a-InZnO (In:Zn = 1:5), Zn atom (bonded to 5 O at 2.00 to 2.19 Å), defect-free, melt-quenched sample 2; r2SCAN meta-GGA (remark: such values missed their lab check; a learned potential made the glass); ⁶⁷Zn quadrupole coupling constant (C_Q): -9.2 MHz; EFG asymmetry parameter η: 0.69
a-InGaZnO (In:Ga:Zn = 5:1:6), Zn atom (neighbours O at 1.94, 1.95, 1.97 and 2.23 Å; nearest metal Zn at 3.03 Å; 2.9 Å from the defect) at interstitial H (charge +1; as a hydroxyl; nearest metals Zn at 2.6 Å, Zn at 2.6 Å, In at 2.6 Å, Zn at 2.8 Å and Zn at 2.8 Å); LAK on r²SCAN geometries (remark: such values missed their lab check; a learned potential made the glass; includes a lasting rearrangement of the glass); ⁶⁷Zn quadrupole coupling constant (C_Q): 25.9 MHz; EFG asymmetry parameter η: 0.17